DFT results

Within r²SCAN, RbInBiH (space group R3m) is found to have a bulk modulus B$_{0}$ of 21 GPa.
Within PET-OMat-S (machine-learned potential), Ag$_{2}$CdS$_{2}$Se$_{2}$Si (space group #5) is found to have a bulk modulus B$_{0}$ of 50 GPa.
FePdNi (space group I4mm) was studied in PBEsol, where its bulk modulus B$_{0}$ equals 206 GPa.
cubic ruthenium diselenide was studied in r²SCAN+D3(BJ), where its bulk modulus B$_{0}$ equals 156 GPa.
Within r²SCAN+rVV10, CCuNO (space group #63) is found to have a bulk modulus B$_{0}$ of 30 GPa.
Al$_{2}$Bi$_{2}$Ca (space group #194) (at the lattice parameters of CaIn$_{2}$Bi$_{2}$) was studied in HSE06, where its bulk modulus B$_{0}$ equals 24 GPa.
C$_{2}$ClFLa$_{2}$P$_{4}$ (space group #6) was studied in PET-MAD-S 1.6 (machine-learned potential) (remark: doubtful: it relaxed to a cell whose proportions differ from the given one's by over 8%), where its bulk modulus B$_{0}$ equals 44 GPa.
Cu$_{4}$MgPd$_{4}$ (space group #139) was studied in PET-OMat-S (machine-learned potential), where its bulk modulus B$_{0}$ equals 132 GPa.